Simulation summary

Q: What does rev-vdW-DF2 give for AlOF in Pmmn?
A: The cell volume per atom is 10.2 Å3/atom.

Q: What does DFT-r2SCAN give for Ti3Rh3Sb2As in No. 44?
A: The cell volume per atom is 18.2 Å3/atom.

Q: What does DFT-PBE give for NaHfMnH6 in No. 216?
A: The cell volume per atom is 7.7 Å3/atom.

Task: estimate the r²SCAN+U result for Li2NiMnO4 in No. 74.
Answer: cell volume per atom 8.6 Å3/atom

Q: What does DFT-r2SCAN give for Ca2Cu2In in No. 71?
A: The cell volume per atom is 22.3 Å3/atom.

Task: estimate the DFT-r2SCAN result for lanthanum disilicide in No. 131.
Answer: cell volume per atom 21.7 Å3/atom

Q: What does r²SCAN+rVV10 give for Tl2PtSe2 in No. 55?
A: The cell volume per atom is 25.7 Å3/atom.

Q: What does DFT-r2SCAN give for LiYSF2 in No. 63?
A: The cell volume per atom is 14.4 Å3/atom.